| Compound | Case | Theory | Remark | Result |
|---|---|---|---|---|
| amorphous HfO2 with 6.7 OH/nm² | methoxo(methyl)bis(methylcyclopentadienyl)hafnium adsorbed on a full inhibitor layer of acetic acid (bound by AcOH + OH* → C2H3O2* + H2O; 6.7 per nm²), less one molecule per cell,, 1.19 nm² surface unit cell | transition-state theory on HSE06-D3(BJ)//r2SCAN+rVV10 | not checked against measurements; one patch of a glass that a learned potential made; with estimated vibrations | Arrhenius activation energy of molecular desorption (250 °C) 0.73 eV; log10 of the rate constant of molecular desorption in s⁻¹ (150 °C) 10.1; log10 of the rate constant of molecular desorption in s⁻¹ (250 °C) 11.8; log10 of the rate constant of molecular desorption in s⁻¹ (350 °C) 12.9 |
| a-Si3N4 with 4.3 NH2/nm² and 4.3 NH/nm² | trichloro(cyclopentadienyl)hafnium adsorbed on a full inhibitor layer of acetylacetone (enol) (bound by Hacac + NH2* → C5H7O2* + NH3; 3.4 per nm²), 1.16 nm² surface unit cell | transition-state theory on r2SCAN+rVV10 | not checked against measurements; one patch of a glass that a learned potential made; the slab has a lower form; with estimated vibrations | Arrhenius activation energy of molecular desorption (250 °C) 1.13 eV; log10 of the prefactor of molecular desorption in s⁻¹ (250 °C) 20.7; log10 of the rate constant of molecular desorption in s⁻¹ (150 °C) 7.2; log10 of the rate constant of molecular desorption in s⁻¹ (250 °C) 9.8; log10 of the rate constant of molecular desorption in s⁻¹ (350 °C) 11.5 |
| amorphous Al2O3 with 7.2 OH/nm² | MoCl5 adsorbed, 1.11 nm² surface unit cell | transition-state theory on optB88-vdW//r2SCAN+rVV10 | not checked against measurements; includes a rearrangement of the surface; one patch of a glass that a learned potential made; the reference surface relaxed to a lower form; the slab has a lower form | Arrhenius activation energy of molecular desorption (250 °C) 1.81 eV; log10 of the rate constant of molecular desorption in s⁻¹ (150 °C) -3.9; log10 of the rate constant of molecular desorption in s⁻¹ (250 °C) 0.3; log10 of the rate constant of molecular desorption in s⁻¹ (350 °C) 3.1; log10 of the rate constant of molecular desorption in s⁻¹ (450 °C) 5.1 |
| amorphous SiO2 with 4.1 OH/nm² | MoO2Br2 adsorbed, 1.45 nm² surface unit cell | transition-state theory on ωB97M-V//r2SCAN+rVV10 | not checked against measurements; one patch of a glass that a learned potential made; the slab has a lower form | Arrhenius activation energy of molecular desorption (250 °C) 0.75 eV; log10 of the rate constant of molecular desorption in s⁻¹ (150 °C) 8.8; log10 of the rate constant of molecular desorption in s⁻¹ (250 °C) 10.6; log10 of the rate constant of molecular desorption in s⁻¹ (350 °C) 11.7; log10 of the rate constant of molecular desorption in s⁻¹ (450 °C) 12.5 |
| clean tungsten (110) surface | HfI4 adsorbed on a full inhibitor layer of trimethoxy(propyl)silane (bound by Si(nPr)(OMe)3 → SiC5H13O2* + CH2O* + ½ H2; 2.0 per nm²), less one molecule per cell,, 1.48 nm² surface unit cell | transition-state theory on optB88-vdW//r2SCAN+rVV10 | not checked against measurements; its electronic state is in doubt; the reference layer relaxed to a lower form; with estimated vibrations | Arrhenius activation energy of molecular desorption (250 °C) 3.90 eV; log10 of the rate constant of molecular desorption in s⁻¹ (150 °C) -27.7; log10 of the rate constant of molecular desorption in s⁻¹ (250 °C) -18.8; log10 of the rate constant of molecular desorption in s⁻¹ (350 °C) -12.7 |
| clean molybdenum (110) surface | MoO2Cl2 adsorbed on a full inhibitor layer of benzaldehyde (bound by benzaldehyde → C7H5O* + ½ H2; 2.0 per nm²), 1.54 nm² surface unit cell | transition-state theory on optB88-vdW//r2SCAN+rVV10 | not checked against measurements; with estimated vibrations | Arrhenius activation energy of molecular desorption (400 °C) 2.08 eV; log10 of the rate constant of molecular desorption in s⁻¹ (250 °C) -2.0; log10 of the rate constant of molecular desorption in s⁻¹ (400 °C) 2.6; log10 of the rate constant of molecular desorption in s⁻¹ (550 °C) 5.4 |
| clean copper (111) surface | HfCl4 adsorbed on a full inhibitor layer of methanesulfonic acid (bound by MeSO3H → CH3SO3* + ½ H2; 5.4 per nm²), 1.48 nm² surface unit cell | transition-state theory on r2SCAN+rVV10 | not checked against measurements; the reference layer relaxed to a lower form; with estimated vibrations | Arrhenius activation energy of molecular desorption (250 °C) 0.95 eV; log10 of the prefactor of molecular desorption in s⁻¹ (250 °C) 16.0; log10 of the rate constant of molecular desorption in s⁻¹ (150 °C) 4.6; log10 of the rate constant of molecular desorption in s⁻¹ (250 °C) 6.8; log10 of the rate constant of molecular desorption in s⁻¹ (350 °C) 8.3 |
| amorphous TiO2 with 4.1 OH/nm² | tetrakis(dimethylamido)titanium adsorbed on a full inhibitor layer of acetic acid (bound by AcOH + OH* → C2H3O2* + H2O; 4.1 per nm²), less one molecule per cell,, 1.46 nm² surface unit cell | transition-state theory on optB88-vdW//r2SCAN+rVV10 | not checked against measurements; one patch of a glass that a learned potential made; with estimated vibrations | Arrhenius activation energy of molecular desorption (250 °C) 0.98 eV; log10 of the rate constant of molecular desorption in s⁻¹ (150 °C) 7.1; log10 of the rate constant of molecular desorption in s⁻¹ (250 °C) 9.4; log10 of the rate constant of molecular desorption in s⁻¹ (350 °C) 10.9 |
| clean ruthenium (0001) surface | (1-ethyl-1,4-cyclohexadiene)(ethylbenzene)ruthenium adsorbed on a full inhibitor layer of trimethoxy(propyl)silane (bound by Si(nPr)(OMe)3 → SiC6H15O3* + ½ H2; 1.9 per nm²), 1.57 nm² surface unit cell | transition-state theory on optB88-vdW//r2SCAN+rVV10 | not checked against measurements; with estimated vibrations | Arrhenius activation energy of molecular desorption (250 °C) 0.94 eV; log10 of the rate constant of molecular desorption in s⁻¹ (150 °C) 7.8; log10 of the rate constant of molecular desorption in s⁻¹ (250 °C) 10.0; log10 of the rate constant of molecular desorption in s⁻¹ (350 °C) 11.5 |
| clean TiN(100) surface | tricarbonyl(trimethylenemethane)ruthenium adsorbed on a full inhibitor layer of 1,2,4-triazole (bound by triazole → C2H2N3* + ½ H2; 5.6 per nm²), 1.78 nm² surface unit cell | transition-state theory on optB88-vdW//r2SCAN+rVV10 | not checked against measurements; with estimated vibrations | Arrhenius activation energy of molecular desorption (250 °C) 0.63 eV; log10 of the rate constant of molecular desorption in s⁻¹ (150 °C) 10.0; log10 of the rate constant of molecular desorption in s⁻¹ (250 °C) 11.5; log10 of the rate constant of molecular desorption in s⁻¹ (350 °C) 12.4 |